DFT results

We ran r²SCAN on an In atom (bonded to 5 O; 3.02 Å from the defect) at interstitial H (charge +1; as a hydroxyl; nearest metals In at 2.7 Å, In at 2.7 Å, In at 2.8 Å, In at 2.8 Å and In at 2.9 Å) in amorphous 10:1:1 indium-gallium-zinc oxide (remark: not checked against measurements; a learned potential made the glass; without the cell's charged background, about 0.2 eV higher per unit of positive charge; with the core hole its sign may differ) and found that its initial-state ΔBE(In 1s) vs. the In mean in the defect-free film is -0.12 eV and its defect-induced initial-state shift in the In 1s binding energy of the same atom is 0.14 eV.
When Mo((CH3)3CN)2(C2H5)Cl adsorbed on Mo(110) is calculated with rev-vdW-DF2 (remark: this method missed its lab check; a bond is so stretched that an adsorbate may be little more than its pieces; some starts fell apart, so it may be short-lived), the formation energy relative to Mo(s), CH4(g), NH3(g), HCl(g) and H2(g) is 2.66 eV.
We ran r2SCAN+rVV10 on P42/nmc-phase HfO2 whose cation sites are 3.12% Ca and whose O sites are 1.56% vacant, the vacancies compensating the dopant (+2% biaxial strain relative to the polar phase's (111) plane, lowest-energy orientation for this phase, one Hf31CaO63 SQS cell) (remark: not checked against measurements; the tetragonal cell is distorted, and is tetragonal only on average) and found that its average high-frequency dielectric constant ε∞ is 4.65.
We ran LAK + Boltzmann transport with a constant mean free path on CaCd2 [Imma] (r2SCAN-optimized geometry with lattice parameters a < b < c) (remark: not checked against measurements) and found that its transverse Lorentz-force magnetoresistance Δρ/ρ (mean over three axes, B × MFP = 100 T nm) is 3.3 %, its transverse Lorentz-force magnetoresistance Δρ/ρ (mean over three axes, B × MFP = 1000 T nm) is 67 %, its orbital LMR at B × MFP = 100 T nm (mean of three axes) is 1.7 % and its orbital LMR at B × MFP = 1000 T nm (mean of three axes) is 29 %.
When rs-Ga0.75Sc0.25N with 2.08 cation% Lu (zero pressure, one Ga35Sc12LuN48 SQS) is calculated with GGA-PBEsol (remark: not checked against measurements), the unit-cell edge length a is 4.305 Å.
We ran r2SCAN+rVV10 on wurtzite AlN co-doped with Zn (16.7% of cation sites) and Zr (16.7% of cation sites) ((0001) film, +2% biaxial strain, one Al32Zn8Zr8N48 SQS) and found that its volumetric mass density is 4.161 g/cm^3, its effective polar phonon frequency perpendicular to the c axis is 559 1/cm and its effective frequency of polar phonons polarised along c is 441 1/cm.
We ran DD-PBE0 on r2SCAN geometries on amorphous Al2O3 with one added La atom (q = +3, midgap Fermi level, mean over the most stable site in each supercell) (remark: not checked against measurements; a learned potential made the glass; the glass settled further in some cells) and found that its solution energy relative to a free La atom is -8.40 eV.
When the gas-phase reaction BMe2(CF3) → BMe(CF3) + Me is calculated with a collision-limit estimate on ωB97M(2)//PBE0-D3(BJ) (remark: not checked against measurements), the log10 of an upper bound on the high-pressure rate constant in s⁻¹ at 200 °C is -32.0, the log10 of an upper bound on the high-pressure rate constant in s⁻¹ at 300 °C is -23.2 and the log10 of an upper bound on the high-pressure rate constant in s⁻¹ at 400 °C is -16.9.
We ran r²SCAN on a substitutional germanium impurity at the tantalum site (Ge_Ta) in tantalum disilicide (TaSi2) [P6222] and found that its relaxation volume V_rel calculated with a supercell of 243 lattice sites is 4.9 Å^3, its separation between the defect atom and its nearest Si neighbour is 2.53 Å, its off-center displacement of the Ge defect atom is 0.53 Å and its Bader charge of the Ge defect atom is -0.13 e.
We ran PBEsol ΔSCF on r2SCAN+rVV10 geometries on an O atom (bonded to 3 Ru of the surface) of adsorbed atomic O on clean (0001) surface of ruthenium (0.99 nm⁻² coverage) and found that its O 1s core-level binding energy relative to EF (calibrated against one experimental peak) is 530.65 eV.
When missing O atom with 2 H atoms added, near the boundary of amorphous SiO2 on amorphous InGaZnO4 (d_int = 0.8 Å (in a-InGaZnO4, from interface #1)) is calculated with r²SCAN (remark: one site in one model; one charge is only metastable; the passivant doesn't stay bonded at the defect; includes a wider rearrangement of the stack; an unsure charge correction; its depth differs with its charge; the same calculation in HSE06 missed its lab check), the (+4/+3) charge transition level above the VBM of amorphous InGaZnO4 is 3.38 eV and the (+4/+2) charge transition level above the VBM of amorphous InGaZnO4 is 1.75 eV.
We ran RPBE//r2SCAN+rVV10 on the removal of one surface atom as HfBr4(g) on OH-covered m-HfO2(001) with 7.6 nm⁻² bridge-bonded OH, after one-for-one Br-for-OH exchange of 7.6 OH nm⁻² (A = 1.05 nm² per surface cell) (remark: not checked against measurements; an upper bound) and found that its E_removal (easiest site found, any ligands from the surface) is -1.99 eV.